formula & method & remark & log10(k_1/s⁻¹), forward step, T = 200 °C & log10(k_1/s⁻¹), forward step, T = 300 °C & log10(k_1/s⁻¹), forward step, T = 400 °C & log10 k_b (s⁻¹ per site, unit coverages) at 300 °C \\
\hline
the reaction HCOO* → CO2* + H* on Ru(10-15) & harmonic transition-state theory on r2SCAN+rVV10//rev-vdW-DF2 & the same calculation in rev-vdW-DF2 missed its lab check on barriers & 3.2 & 4.8 & 6.0 & 3.7 \\